DFT results

Formula	Space group	System	Theory	Net p spin on the atom (in its PAW sphere) [electrons]
rutile GeO$_2$	#136	vacancy–Si complex (V$_{Ge}$–Si$_{Ge}$), charge -2, spin 1, about C1 symmetry, nucleus: O with 1 Si at 1.80 Å and 2 Ge at 1.90 to 1.96 Å, 6.33 Å from the atom with the most spin	HSE06 hybrid DFT	0.098